Computed values

[BEEF-vdW on rescaled rev-vdW-DF2 geometries] B in place of one Ti atom 2.2 Å below the Ti(0001) surface (remark: the same calculation in rev-vdW-DF2 missed its lab check on pure metals; magnetic, but relaxed without spin): substitution energy (B taken from gaseous BH3 minus 3/2 H2, Ti returned to solid Ti) = -0.65 eV, segregation energy (from the like site 4.5 Å deep, negative if this site is favored) = -0.30 eV
[RPBE on rescaled rev-vdW-DF2 geometries] substitutional In at the Sc site 0.2 Å below the Al/Sc-terminated Al3Sc(111) surface, In moves off-site on relaxation (remark: the same calculation in rev-vdW-DF2 missed its lab check on pure metals): substitution energy (In taken from gaseous InH3 minus 3/2 H2, Sc returned to solid Sc) = -0.32 eV, segregation energy (from the like site 4.9 Å deep, negative if this site is favored) = -1.92 eV
[r2SCAN+rVV10 on rescaled rev-vdW-DF2 geometries] B_Rh in RhSi(011) (structure type MnP, Si termination, depth 3.3 Å), c > a > b cell setting, B does not stay on the site when relaxed (remark: the same calculation in rev-vdW-DF2 missed its lab check on pure metals): substitution energy (B taken from gaseous BH3 minus 3/2 H2, Rh returned to solid Rh) = 2.69 eV
[BEEF-vdW on rescaled rev-vdW-DF2 geometries] B substituting for one Ti atom 4.5 Å beneath the Si-terminated (021) surface of C49-TiSi2, axes a < c < b, B relaxes off the site (remark: the same calculation in rev-vdW-DF2 missed its lab check on pure metals; the real surface would probably be partly covered by its own adatoms; a host atom moved far off its site): substitution energy (B taken from gaseous BH3 minus 3/2 H2, Ti returned to solid Ti) = 3.30 eV
[r2SCAN+rVV10 on rescaled rev-vdW-DF2 geometries] Ti substituting for one Rh atom 2.2 Å beneath the stepped Rh(211) surface (remark: the same calculation in rev-vdW-DF2 missed its lab check on pure metals; the slab may have a lower magnetic state): substitution energy (Ti taken from solid Ti, Rh returned to solid Rh) = -2.90 eV, segregation energy (from the like site 4.5 Å deep, negative if this site is favored) = -0.52 eV
[BEEF-vdW on rescaled rev-vdW-DF2 geometries] As_Mo in Mo(100) (site depth 4.6 Å) (remark: the same calculation in rev-vdW-DF2 missed its lab check on pure metals): substitution energy (As taken from gaseous AsH3 minus 3/2 H2, Mo returned to solid Mo) = 0.08 eV
[RPBE on rescaled rev-vdW-DF2 geometries] Ta in place of one Cu atom 3.5 Å below the Al-terminated θ-CuAl2(001) surface (remark: the same calculation in rev-vdW-DF2 missed its lab check on pure metals; a whole plane shifted sideways, so it may depend on the slab's size): substitution energy (Ta taken from solid Ta, Cu returned to solid Cu) = 1.79 eV
[RPBE on rescaled rev-vdW-DF2 geometries] As in place of one Si atom 2.7 Å below the Si-terminated hexagonal MoSi2(10-11) surface (remark: the same calculation in rev-vdW-DF2 missed its lab check on pure metals): substitution energy (As taken from gaseous AsH3 minus 3/2 H2, Si returned to solid Si) = 0.48 eV, segregation energy (from the like site 4.5 Å deep, negative if this site is favored) = -0.12 eV
[r2SCAN+rVV10 on rescaled rev-vdW-DF2 geometries] Ag in place of one Si atom 1.5 Å below the Si-terminated CoSi2(111) surface, Ag relaxes off the site (remark: the same calculation in rev-vdW-DF2 missed its lab check on pure metals; the thin clean slab is slightly more stable with its upper planes slid): substitution energy (Ag taken from solid Ag, Si returned to solid Si) = 1.66 eV, segregation energy (from the like site 6.1 Å deep, negative if this site is favored) = -0.89 eV
[RPBE on rescaled rev-vdW-DF2 geometries] Ni(100) (FM state) with O on one Ni site 1.7 Å deep, O moves off-site on relaxation (remark: the same calculation in rev-vdW-DF2 missed its lab check on pure metals): substitution energy (O taken from gaseous H2O minus H2, Ni returned to ferromagnetic solid Ni) = 0.88 eV, segregation energy (from the like site 5.2 Å deep, negative if this site is favored) = -2.42 eV
[rev-vdW-DF2] substitutional Mo at the Rh site 4.3 Å below the Al/Rh-terminated RhAl(110) surface (remark: this method missed its lab check on pure metals): substitution energy (Mo taken from solid Mo, Rh returned to solid Rh) = 2.68 eV
[r2SCAN+rVV10 on rescaled rev-vdW-DF2 geometries] C_Ru in Ru(0001) (site depth 4.2 Å), C moves off-site on relaxation (remark: the same calculation in rev-vdW-DF2 missed its lab check on pure metals): substitution energy (C taken from gaseous CH4 minus 2 H2, Ru returned to solid Ru) = 4.77 eV
[rev-vdW-DF2] W in place of one Ir atom 3.8 Å below the Ir(100) surface (remark: this method missed its lab check on pure metals; the real surface reconstructs, unlike this one): substitution energy (W taken from solid W, Ir returned to solid Ir) = -0.95 eV
[RPBE on rescaled rev-vdW-DF2 geometries] single Ge_Al defect in the first atomic layer of NiAl(110) (Al/Ni termination) (remark: the same calculation in rev-vdW-DF2 missed its lab check on pure metals): substitution energy (Ge taken from solid Ge, Al returned to solid Al) = 0.22 eV, segregation energy (from the like site 4.2 Å deep, negative if this site is favored) = -0.87 eV
[r2SCAN+rVV10 on rescaled rev-vdW-DF2 geometries] O_Cu in Cu(110) (site depth 2.5 Å), O moves off-site on relaxation (remark: the same calculation in rev-vdW-DF2 missed its lab check on pure metals): substitution energy (O taken from gaseous H2O minus H2, Cu returned to solid Cu) = 2.57 eV, segregation energy (from the like site 3.7 Å deep, negative if this site is favored) = -0.03 eV
[rev-vdW-DF2] one aluminum atom incorporated on the silicon sublattice of TiSi at 5.0 Å below the Si/Ti-terminated (210) face, axes b < c < a (remark: this method missed its lab check on pure metals): substitution energy (Al taken from solid Al, Si returned to solid Si) = 0.93 eV
[rev-vdW-DF2] substitutional Al at the Ni site 0.7 Å below the Si-terminated NiSi2(111) surface (remark: this method missed its lab check on pure metals): substitution energy (Al taken from solid Al, Ni returned to ferromagnetic solid Ni) = 1.82 eV
[BEEF-vdW on rescaled rev-vdW-DF2 geometries] single Ga_Al defect in the first atomic layer of RuAl(110) (Al/Ru termination) (remark: the same calculation in rev-vdW-DF2 missed its lab check on pure metals): substitution energy (Ga taken from gaseous GaH3 minus 3/2 H2, Al returned to solid Al) = -1.11 eV, segregation energy (from the like site 4.2 Å deep, negative if this site is favored) = -0.50 eV
[r2SCAN+rVV10 on rescaled rev-vdW-DF2 geometries] substitutional O at the Ta site 4.2 Å below the Si-terminated TaSi2(10-12) surface, O moves off-site on relaxation (remark: the same calculation in rev-vdW-DF2 missed its lab check on pure metals): substitution energy (O taken from gaseous H2O minus H2, Ta returned to solid Ta) = 4.21 eV
[RPBE on rescaled rev-vdW-DF2 geometries] substitutional Si at the Ta site 4.0 Å below the Al-terminated Al3Ta(110) surface, Si moves off-site on relaxation (remark: the same calculation in rev-vdW-DF2 missed its lab check on pure metals): substitution energy (Si taken from solid Si, Ta returned to solid Ta) = 2.25 eV
[BEEF-vdW on rescaled rev-vdW-DF2 geometries] Pd(111) with one top-layer Pd atom replaced by In (remark: the same calculation in rev-vdW-DF2 missed its lab check on pure metals): substitution energy (In taken from gaseous InH3 minus 3/2 H2, Pd returned to solid Pd) = -4.23 eV, segregation energy (from the like site 4.5 Å deep, negative if this site is favored) = -0.23 eV
[BEEF-vdW on rescaled rev-vdW-DF2 geometries] N in place of one Si atom in the top plane of the Si-terminated PtSi(011) surface, axes b < a < c, N relaxes off the site (remark: the same calculation in rev-vdW-DF2 missed its lab check on pure metals): substitution energy (N taken from gaseous NH3 minus 3/2 H2, Si returned to solid Si) = 2.71 eV
[rev-vdW-DF2] one molybdenum atom incorporated on the aluminum sublattice of IrAl at 2.2 Å below the Al/Ir-terminated (110) face (remark: this method missed its lab check on pure metals): substitution energy (Mo taken from solid Mo, Al returned to solid Al) = 2.52 eV, segregation energy (from the like site 4.4 Å deep, negative if this site is favored) = -0.89 eV
[r2SCAN+rVV10 on rescaled rev-vdW-DF2 geometries] Co(0001) (FM state) with Ti on one Co site 1.9 Å deep (remark: the same calculation in rev-vdW-DF2 missed its lab check on pure metals): substitution energy (Ti taken from solid Ti, Co returned to ferromagnetic solid Co) = -0.31 eV, segregation energy (from the like site 4.0 Å deep, negative if this site is favored) = -0.05 eV
[r2SCAN+rVV10 on rescaled rev-vdW-DF2 geometries] substitutional C at the Co site 0.2 Å below the Al/Co-terminated CoAl(110) surface, C moves off-site on relaxation (remark: the same calculation in rev-vdW-DF2 missed its lab check on pure metals; the slab may have a lower magnetic state): substitution energy (C taken from gaseous CH4 minus 2 H2, Co returned to ferromagnetic solid Co) = 3.38 eV, segregation energy (from the like site 4.1 Å deep, negative if this site is favored) = -2.39 eV
[RPBE on rescaled rev-vdW-DF2 geometries] substitutional S at the Nb site 0.7 Å below the Si-terminated NbSi2(10-12) surface, S moves off-site on relaxation (remark: the same calculation in rev-vdW-DF2 missed its lab check on pure metals): substitution energy (S taken from gaseous H2S minus H2, Nb returned to solid Nb) = 1.34 eV, segregation energy (from the like site 4.1 Å deep, negative if this site is favored) = -3.09 eV
[RPBE on rescaled rev-vdW-DF2 geometries] substitutional P at the Ti site 3.8 Å below the Si/Ti-terminated Ti5Si3(0001) surface (remark: the same calculation in rev-vdW-DF2 missed its lab check on pure metals): substitution energy (P taken from gaseous PH3 minus 3/2 H2, Ti returned to solid Ti) = 2.11 eV
[RPBE on r2SCAN geometries] Ti-for-Ta substitution in amorphous Ta75Si25, averaged over the different sites (remark: not checked against measurements; a learned potential made the glass): substitution energy (against bulk Ti and bulk Ta) = -0.28 eV
[RPBE on rescaled rev-vdW-DF2 geometries] carbon incorporated at one Si lattice site 0.5 Å beneath the Si-terminated (112) surface of WSi2 (tetragonal), C moves off-site on relaxation (remark: the same calculation in rev-vdW-DF2 missed its lab check on pure metals): substitution energy (C taken from gaseous CH4 minus 2 H2, Si returned to solid Si) = 3.48 eV, segregation energy (from the like site 4.4 Å deep, negative if this site is favored) = -1.37 eV
[r2SCAN+rVV10 on rescaled rev-vdW-DF2 geometries] Cl substituting for one Si atom in the outermost atomic layer of Si-terminated IrSi(011), c > a > b cell setting, Cl does not stay on the site when relaxed (remark: the same calculation in rev-vdW-DF2 missed its lab check on pure metals): substitution energy (Cl taken from gaseous HCl minus ½ H2, Si returned to solid Si) = 1.29 eV
[rev-vdW-DF2] substitutional O at a top-layer Si site of Ni/Si-terminated NiSi(010), c > a > b cell setting, O does not stay on the site when relaxed (remark: this method missed its lab check on pure metals; a host atom moved far off its site): substitution energy (O taken from gaseous H2O minus H2, Si returned to solid Si) = 0.86 eV, segregation energy (from the like site 5.0 Å deep, negative if this site is favored) = -2.21 eV
[RPBE on rescaled rev-vdW-DF2 geometries] As in place of one Si atom 0.4 Å below the Sc-terminated ScSi(010) surface, axes c < a < b (remark: the same calculation in rev-vdW-DF2 missed its lab check on pure metals): substitution energy (As taken from gaseous AsH3 minus 3/2 H2, Si returned to solid Si) = -0.77 eV, segregation energy (from the like site 5.4 Å deep, negative if this site is favored) = -0.21 eV